We ran harmonic transition-state theory on RPBE//rev-vdW-DF2 on the reaction Rh(MeCp)(chd)* → Rh(cyclo[C(CH2)CHCHCHCH])(chd)* + H* on Rh(211) precovered with 7.9 NH per nm² (1.78 nm² cell, chd: 1,3-cyclohexadiene) (remark: may be too fast, as any rise to the separated fragments isn't counted) and found that its log10 γ (reaction probability per gas-phase collision with the surface, no blocking by the layer, 300 °C) is -26.3.
We ran harmonic transition-state theory on RPBE//rev-vdW-DF2 on the reaction Ru(Me-amd)2(CO)2* → Ru(Me-amd)(CO)2* + Me-amd* on Ru(0001) precovered with 7.5 O per nm² (1.59 nm² cell, Me-amd: N,N'-dimethylacetamidinate) (remark: the barrier may be far too high, as the path may not begin at the reactant's lowest pose; may be too fast, as any rise to the separated fragments isn't counted) and found that its log10 γ (reaction probability per gas-phase collision with the surface, no blocking by the layer, 300 °C) is -28.5.
When Cl transfer to the surface (Si₂Cl₆* → SiCl₂SiCl₃* + Cl*) on the Si-terminated TaSi₂(10-12) slab with a preadsorbed Br layer of 6.5 atoms nm⁻² (surface cell area 1.53 nm²) is calculated with harmonic transition-state theory on RPBE//rev-vdW-DF2 (remark: the barrier may be too high, as the path starts above the reactants' lowest state; the layer rearranges into a higher form than its reference, and a lower one may exist; DFT didn't follow the whole path; may be too fast, as any rise to the separated fragments isn't counted), the log10 γ (reaction probability per gas-phase collision with the surface, no blocking by the layer, 300 °C) is -38.4.
When the reaction CH3CH2OH* → CH3CHOH* + H* on Ir(111) precovered with 2.9 CH2CHCH2 per nm² (1.03 nm² cell) is calculated with harmonic transition-state theory on rev-vdW-DF2 (remark: this method missed its lab check on clean surfaces' barriers; any barrier to entering the layer is left out), the log10 γ (reaction probability per gas-phase collision with the surface, no blocking by the layer, 300 °C) is -5.5.
When the elementary step Co(CO)₄* → Co(CO)₃* + CO* over the Si termination of CoSi₂(111) in the presence of preadsorbed cobalt (5.4 atoms/nm²) (surface cell area 1.12 nm²) is calculated with harmonic transition-state theory on RPBE//rev-vdW-DF2 (remark: the program warned about an electronic state; no saddle, as the path falls straight to the products; may be too fast, as any rise to the separated fragments isn't counted), the log10 of the reactive sticking probability at 300 °C is 0.0.
We ran harmonic transition-state theory on r2SCAN+rVV10//rev-vdW-DF2 on the reaction AlH3(N(CH3)3)* → AlH3* + N(CH3)3* on Al-terminated Al3Ta(110) precovered with 7.2 Cl per nm² (surface cell area 1.4 nm²) (remark: the same calculation in rev-vdW-DF2 missed its lab check on clean surfaces' barriers; the layer has a lower arrangement that the search missed; the surface itself rearranges; may include a further rebuilding of the surface; may be too fast, as any rise to the separated fragments isn't counted; further bonds break past the saddle) and found that its log10 γ (reaction probability per gas-phase collision with the surface, no blocking by the layer, 300 °C) is -0.6.
We ran harmonic transition-state theory on optB88-vdW//rev-vdW-DF2 on the bond scission step Si₂H₆* → SiH₃SiH₂* + H* on the Ni/Si-terminated (111) facet of NiSi at an initial coverage of 6.9 Cl* per nm² (surface cell area 1.16 nm²) (remark: the same calculation in rev-vdW-DF2 missed its lab check on clean surfaces' barriers; the surface itself rearranges; any barrier to entering the layer is left out) and found that its log10 γ (reaction probability per gas-phase collision with the surface, no blocking by the layer, 300 °C) is -4.2.
We ran harmonic transition-state theory on RPBE//rev-vdW-DF2 on the elementary step Mo(C₆H₆)₂* → Mo(C₆H₆)* + C₆H₆* on the Si-terminated tetragonal MoSi₂(112) slab bearing 3.6 N(CH₃)₂ species per nm² (surface cell area 1.65 nm²) (remark: the barrier may be too high, as the path starts above the reactants' lowest state; only an estimate, as no saddle converged; may be too fast, as any rise to the separated fragments isn't counted) and found that its log10 γ (reaction probability per gas-phase collision with the surface, no blocking by the layer, 300 °C) is -44.9.
We ran harmonic transition-state theory on RPBE//rev-vdW-DF2 on the reaction MoHCp(CO)3* → MoH(cyclo[CCHCHCHCH])(CO)3* + H* on Mo(110) precovered with 11.4 H per nm² (surface cell area 1.75 nm²) (remark: the barrier may be far too high, as the path may not begin at the reactant's lowest pose; may be too fast, as any rise to the separated fragments isn't counted) and found that its log10 γ (reaction probability per gas-phase collision with the surface, no blocking by the layer, 300 °C) is -7.6.
When Co(CO)₃(NO)* ⟶ Co(CO)₂(NO)* + CO* on Co/Si-terminated CoSi(100) with an I areal density of 4.3 atoms per nm² (surface cell area 1.17 nm²) is calculated with harmonic transition-state theory on r2SCAN+rVV10//rev-vdW-DF2 (remark: the same calculation in rev-vdW-DF2 missed its lab check on clean surfaces' barriers; the barrier may be far too high, as the top wasn't joined to the reactant; any barrier to entering the layer is left out; no saddle, as the path falls straight to the products; the slab's lower magnetic state isn't used; may be too fast, as any rise to the separated fragments isn't counted), the log10 γ (reaction probability per gas-phase collision with the surface, no blocking by the layer, 300 °C) is 0.0.
When the reaction Ti(CH3)2Cp2* → Ti(cyclo[CCHCHCHCH])(CH3)2(Cp)* + H* on Si-terminated C54-TiSi2(111) precovered with 8.8 Si per nm² (surface cell area 1.82 nm²) is calculated with harmonic transition-state theory on RPBE//rev-vdW-DF2 (remark: the search may have missed a lower arrangement of the layer; may be too fast, as any rise to the separated fragments isn't counted), the log10 of the reactive sticking probability at 300 °C is -17.8.
When the reaction Ru(C6H6)(chd)* → Ru(cyclo[CCHCHCHCHCH])(chd)* + H* on Al-terminated RuAl(100) precovered with 6.2 CH3 per nm² (1.61 nm² cell, chd: 1,3-cyclohexadiene) is calculated with harmonic transition-state theory on RPBE//rev-vdW-DF2 (remark: the barrier may be too high, as the path starts above the reactants' lowest state; may be too fast, as any rise to the separated fragments isn't counted), the log10 γ (reaction probability per gas-phase collision with the surface, no blocking by the layer, 300 °C) is -40.5.
We ran harmonic transition-state theory on RPBE//rev-vdW-DF2 on CuCl(ads) → Cu(ads) + Cl(ads) on Al-terminated θ-CuAl₂(001) with 6.2 co-adsorbed C₂H₅ per nm² present beforehand (surface cell area 1.46 nm²) (remark: the layer has a lower arrangement that the search missed; the surface itself rearranges; any barrier to entering the layer is left out) and found that its log10 γ (reaction probability per gas-phase collision with the surface, no blocking by the layer, 300 °C) is 0.0.
We ran harmonic transition-state theory on rev-vdW-DF2 on Si₂H₆(ads) → SiH₃SiH₂(ads) + H(ads) on Si-terminated tetragonal WSi₂(112), CO-precovered at 9.6 nm⁻² (surface cell area 1.24 nm²) (remark: this method missed its lab check on clean surfaces' barriers; the layer has a lower arrangement that the search missed; the surface itself rearranges; counts from the reactant's rearranged layer; the search may have missed a lower arrangement of the layer; may include a further rebuilding of the surface; the layer is metastable) and found that its log10 γ (reaction probability per gas-phase collision with the surface, no blocking by the layer, 300 °C) is -15.7.
We ran harmonic transition-state theory on rev-vdW-DF2 on the reaction HCl* → Cl* + H* on Si-terminated MnP-type RhSi(011) (axes b < a < c) precovered with 8.8 Cl per nm² (surface cell area 1.58 nm²) (remark: this method missed its lab check on clean surfaces' barriers; the saddle has no imaginary mode on a rigid slab; any barrier to entering the layer is left out) and found that its log10 γ (reaction probability per gas-phase collision with the surface, no blocking by the layer, 300 °C) is -5.4.